Computed values

| crystal | symmetry | case | method | remark | result |
|---|---|---|---|---|---|
| a-In-Ga-O (cation ratio In:Ga = 3:1) | - | O atom (bonded to 4 In at 2.09 to 2.39 Å), defect-free, quenched sample 1 | r2SCAN | such values missed their lab check; a learned potential made the glass | ¹⁷O quadrupole coupling C_Q (eQV_zz/h) 3.03 MHz; asymmetry η$_Q$ of the quadrupole coupling tensor 0.48 |
| reaction Rh(CH2CHCH2)3(g) + 9/2 N2H4(g) → Rh(s) + 6 HCN(g) + 15/2 H2(g) + 3/2 N2(g) + 3 CH4(g) | - | - | rev-vdW-DF2 | this method missed its lab check, putting depositions too far uphill | electronic energy of reaction 2.82 eV; thermodynamic driving force as ΔG of reaction at 200 °C, each gas at 1 bar -7.72 eV; thermodynamic driving force as ΔG of reaction at 300 °C, each gas at 1 bar -9.44 eV; thermodynamic driving force as ΔG of reaction at 400 °C, each gas at 1 bar -11.17 eV |
| Al(CH$_3$)$_3$I* → Al(CH$_3$)$_2$I* + CH$_3$* on Al-terminated Al$_3$Ta(110) | - | - | optB88-vdW//rev-vdW-DF2 | this method puts whole depositions too far uphill | ΔE of reaction with adsorbates at infinite separation -0.47 eV |
| alpha-quartz silicon dioxide | P3$_2$21 | Al atom occupying a Si lattice site, charge -1, C2 symmetry | HSE06 at r²SCAN's lattice | - | mean separation of the defect's aluminum atom from 4 neighbouring oxygen atoms 1.730 angstrom |
| wurtzite AlN containing 4.17 at.% dysprosium relative to total cations | - | stress-free, one quasi-random Al46Dy2N48 cell, single domain | r²SCAN+rVV10 | - | clamped-ion contribution to the piezoelectric constant e33 -0.45 C/m²; ionic contribution to the piezoelectric coefficient e33 2.02 C/m²; elastic constant C33 without internal-strain relaxation 456 GPa |
| oxygen vacancy with 2 incorporated hydrogen atoms near the interface of amorphous Al$_2$O$_3$ on amorphous SiO$_2$ | - | 1.2 Å into the amorphous Al2O3 from interface 1 | r2SCAN | one site in one model; shallow levels aren't counted; the passivant doesn't stay bonded at the defect; a nearby site is lower; a lower state of another sort isn't counted; includes a wider rearrangement of the stack | lowest-formation-energy charge state with the Fermi level at the valence band edge of amorphous Al$_2$O$_3$ 4 e; stable charge q with the Fermi energy at the amorphous Al$_2$O$_3$ conduction-band edge 0.00 e |
| gaseous NiS | - | name: nickel monosulfide | PBE0-D3(BJ)//ωB97X-D3(BJ) | not checked against measurements; the double hybrid and the other functionals disagree; a ground state's spin is unsure; not a one-electron transition, so may not be a spectrum's first strong band | first VDE of the corresponding monoanion 1.78 eV |
| vapor-phase GeH$_2$(OH)$_2$ splitting into neutral GeH$_2$(OH) and OH fragments | - | - | ωB97M-V//ωB97X-D3(BJ) | not checked against measurements | D_0 4.41 eV |